First-principles data

(116)-oriented tetragonal YMg2Pd5 surface (I4/mmm, #139) | r²SCAN | electron work function: 3.96 eV
C14 MgCo2 (P63/mmc), (10-10) surface | r²SCAN | electron work function: 3.77 eV